{"compound": "amorphous In-Zn oxide (In:Zn = 1:5)", "system": "Zn atom (bonded to 4 O; 3.35 Å from the defect) (the higher in coupling of 2 such) at an O vacancy (charge 0; the missing O was bonded to 2 In and 2 Zn; nearest metals In at 1.7 Å, Zn at 1.9 Å, Zn at 2.1 Å, In at 2.9 Å and Zn at 3.2 Å)", "method": "DFT (r2SCAN)", "remark": "such values missed their lab check; a learned potential made the glass; it may ionize in a larger cell", "⁶⁷Zn quadrupolar coupling constant C_Q [MHz]": 15.8, "quadrupolar asymmetry": 0.04}
{"compound": "amorphous gallium-zinc oxide (1:1 Ga:Zn)", "system": "Zn atom (bonded to 4 O at 1.96 to 2.12 Å), melt-quench model no. 8, without defects", "method": "DFT (r2SCAN)", "remark": "such values missed their lab check; a learned potential made the glass", "⁶⁷Zn quadrupolar coupling constant C_Q [MHz]": -17.8, "quadrupolar asymmetry": 0.85}
{"compound": "amorphous In-Ga-Zn oxide (In:Ga:Zn = 1:3:6)", "system": "Zn atom (bonded to 4 O; 2.85 Å from the defect) at an O vacancy holding one H (charge +1; as H on metal; the missing O was bonded to 1 In, 1 Ga and 2 Zn; nearest metals Zn at 1.9 Å, Zn at 2.0 Å, Ga at 2.4 Å, In at 2.4 Å and Zn at 2.9 Å)", "method": "LAK on r2SCAN geometries", "remark": "such values missed their lab check; a learned potential made the glass", "⁶⁷Zn quadrupolar coupling constant C_Q [MHz]": 30.6}
{"compound": "amorphous gallium-zinc oxide (1:2 Ga:Zn)", "system": "Zn atom (bonded to 4 O; 2.72 Å from the defect) at an O vacancy (charge +2; the missing O was bonded to 2 Ga and 2 Zn; nearest metals Zn at 2.1 Å, Ga at 2.5 Å, Ga at 2.6 Å, Ga at 2.6 Å and Zn at 2.7 Å)", "method": "DFT (r2SCAN)", "remark": "such values missed their lab check; a learned potential made the glass", "⁶⁷Zn quadrupolar coupling constant C_Q [MHz]": 40.1, "quadrupolar asymmetry": 0.19}
{"compound": "amorphous Ga-Zn oxide (Ga:Zn = 1:5)", "system": "Zn atom (bonded to 4 O and 1 H; to 4 O without the defect; 1.80 Å from the defect) at interstitial H (charge -1; as H on metal; nearest metals Zn at 1.6 Å, Zn at 1.8 Å, Zn at 3.0 Å, Zn at 3.0 Å and Zn at 3.2 Å)", "method": "LAK on r2SCAN geometries", "remark": "such values missed their lab check; a learned potential made the glass; usually not the lowest form at this charge", "⁶⁷Zn quadrupolar coupling constant C_Q [MHz]": 13.2}
{"compound": "amorphous indium-zinc oxide (1:2 In:Zn)", "system": "Zn atom (bonded to 4 O; 3.10 Å from the defect) at interstitial H (charge -1; as a hydroxyl; nearest metals Zn at 2.5 Å, In at 2.8 Å, Zn at 2.9 Å, Zn at 3.1 Å and In at 3.1 Å)", "method": "LAK on r2SCAN geometries", "remark": "such values missed their lab check; a learned potential made the glass; it may ionize in a larger cell; metals trap two of the electrons, and in HSE06 such forms are almost never as stable as charge +1", "⁶⁷Zn quadrupolar coupling constant C_Q [MHz]": -16.3}